| compound | system | method | remark | result |
|---|---|---|---|---|
| amorphous multicomponent oxide with In, Ga and Zn cations in a mole ratio of 1:3:2 | In atom (neighbours O at 2.04, 2.16, 2.18, 2.21, 2.21 and 2.30 Å; nearest metal Ga at 2.98 Å; 4.09 Å from the defect) at interstitial H (charge 0; as H on metal; nearest metals Zn at 1.6 Å, Ga at 2.5 Å, Zn at 2.8 Å, Ga at 3.0 Å and In at 3.2 Å) | LAK on r2SCAN geometries | a learned potential made the glass; the structure isn't a minimum in HSE06; this form is never the stable one in HSE06 | s-projected atomic spin population (PAW sphere) -0.001 electrons; α minus β p-electron population in the atom's PAW sphere 0.000 electrons; d-projected spin population within the atomic PAW sphere 0.001 electrons |
| clean Si(001)-(2×1) with one subsurface Sb atom just below the reaction site | reaction SiH4(g) → SiH3* + H* (dissociative adsorption) at the two atoms of one dimer (bare Si and bare Si), in-plane supercell area 2.36 nm² | transition-state theory on rev-vdW-DF2//r2SCAN+rVV10 | r2SCAN+rVV10 missed its lab check on barriers; a barrierless path may exist; its electronic state is in doubt | decadic logarithm of the rate per available site in 1/s, from the gas phase over the barrier, at 1 Torr and 400 °C 1.7; decadic logarithm of the rate per available site in 1/s, from the gas phase over the barrier, at 1 Torr and 600 °C 2.1; decadic logarithm of the rate per available site in 1/s, from the gas phase over the barrier, at 1 Torr and 800 °C 2.3; decadic logarithm of the rate per available site in 1/s, from the gas phase over the barrier, at 1 Torr and 1000 °C 2.5; log10 k (s⁻¹) for barrier crossing from the adsorbed state, 400 °C 9.1; log10 k (s⁻¹) for barrier crossing from the adsorbed state, 600 °C 9.7 |